compound; system; functional; remark; Hirshfeld spin population of Li, N↑ − N↓ [Bohr magnetons]; total spin moment M_tot [Bohr magnetons]
Li single atom on freestanding graphene with a one-hexagon pore whose 6 edge atoms are singly passivated by H; at the transition state for passing through; r2SCAN+rVV10; the spin state depends on the k-mesh; 0.00; 0
Li adatom on a free-standing 1T-HfSe2 monolayer containing a single top-layer Se vacancy; where it lands from above; r2SCAN+rVV10; the spin state depends on the k-mesh; 0.00; 1